Compound	Space group	Case	Method	Remark	Result
Ag₄TiTe₃S	Cm	-	PET-OMat-S (machine-learned potential)	-	cell volume per atom 28.1 Å3/atom
YScRhNi	F-43m	-	PBEsol	-	lowest ω_opt(Γ) (< 0 if imaginary) 107.7 1/cm; electron-phonon mass enhancement parameter λ 0.234; electron mean free path (EMFP) at 300 K 11.41 nm
Zn₂SSe	I-42d	-	PBEsol+D3(BJ)	doubtful: it includes the strain energy of another functional's geometry	ΔE_f -0.73 eV atom⁻¹
Mg₂Hg₃SeTe₄	R3m	at the lattice parameters of Mg₂Hg₃STe₄	r²SCANh	-	computed direct gap E_g,dir 0.502 eV
Zr₄Si₂CN	P-3m1	-	optB86b-vdW	-	density of electronic states g(E) within roughly 0.2 eV on either side of the Fermi level 0.374 states/eV per atom
TaAsSe	Pbcm	-	LDA	doubtful: it includes the strain energy of another functional's geometry	ΔE_f -0.43 eV atom⁻¹
SrLaAgIn	F-43m	-	WC	-	density of electronic states g(E) within roughly 0.2 eV on either side of the Fermi level 0.740 states/eV per atom; Fermi-surface average of v_F 4.058 10⁵ m/s
La3Se2SF3	R32	-	r²SCAN	-	electron band mass 0.41 m₀
Cs₂Li₂OIBr	I4mm	-	r²SCAN	doubtful	hole conductivity effective mass (directional harmonic mean) 1.989 m₀
Ca₂HfZrSb₄	P2/m	-	LAK	-	density of electronic states g(E) within roughly 0.4 eV on either side of the Fermi level 0.209 states/eV per atom
B7P2Bi3Sb2	R3m	-	PET-MAD-S 1.6 (machine-learned potential)	-	ΔE_f 0.44 eV atom⁻¹
SrPd3Au2	Cmmm	-	r²SCAN	-	unit-cell parameter a 5.519 Å; b-axis length 9.562 Å; c lattice constant 4.471 Å; volumetric mass density 11.27 g/cc; mean nearest-neighbour distance 2.818 Å; average bond length from Sr to its 18 closest atoms 3.430 Å